Calculated properties

compound, symmetry, case, method, median heat-carrier MFP [nm]
Y₂Co(SO₄)₂(TeO₃)₂, P1̄, 300 K, r2SCAN+U, 14